Computed values

[HSE06] near-interface O vacancy in SiO2/Si(110), site in the amorphous SiO2 film, 3.4 Å off interface 2, CN = 2 (Si) (remark: one site in one model; shallow levels aren't counted): stable defect charge state q from VBM to CBM of Si = 0.00 e